| Crystal | Space group | System | Method | Remark | Result |
|---|---|---|---|---|---|
| lithium vanadium telluride Li2VTe2 | No. 115 | in the unit cell of Li2VSe2 | DFT-PBEsol | - | electronic density of states near the Fermi level (within about 0.2 eV) 0.504 states/eV per atom; spin polarization near E_F 93.76 %; largest on-site spin moment 2.369 μ_B |
| intermetallic Mn2NiAgAl4 | No. 47 | - | DFT-PBE | - | electronic density of states near the Fermi level (within about 0.2 eV) 0.391 states/eV per atom; spin polarization near E_F -17.95 %; largest on-site spin moment 2.231 μ_B |
| intermetallic Ni4TiAl3 | No. 229 | in the unit cell of Ni4Al3Sn | DFT (LDA) | - | electronic density of states near the Fermi level (within about 0.2 eV) 0.636 states/eV per atom; largest on-site spin moment 0.000 μ_B |
| carborundum | No. 187 | - | DFT-r2SCAN | - | electronic density of states near the Fermi level (within about 0.2 eV) 0.268 states/eV per atom; average Fermi velocity 11.36 10⁵ m/s |
| post-perovskite calcium iridate | - | +0.8% isotropic strain within the (001) plane | DFT-PBEsol | - | electronic density of states near the Fermi level (within about 0.2 eV) 0.566 states/eV per atom; spin polarization near E_F -9.84 %; largest on-site spin moment 0.231 μ_B; elastic strain energy 1.494 meV atom⁻¹; average in-plane stress (tensile positive) 2.886 GPa |
| SnSi2CGe2 | No. 44 | under biaxial strain of +2% in the (001) plane, other dimensions fixed | DFT-PBEsol | doubtful: the k-mesh, or the interpolation on it, may be too coarse | electronic density of states near the Fermi level (within about 0.2 eV) 0.222 states/eV per atom |
| hafnium tungsten nitride HfWN2 | No. 187 | - | DFT-r2SCAN | - | electronic density of states near the Fermi level (within about 0.2 eV) 0.112 states/eV per atom |
| intermetallic BaLu2Ti | No. 187 | - | rSCAN | - | electronic density of states near the Fermi level (within about 0.2 eV) 1.044 states/eV per atom; average Fermi velocity 3.002 10⁵ m/s |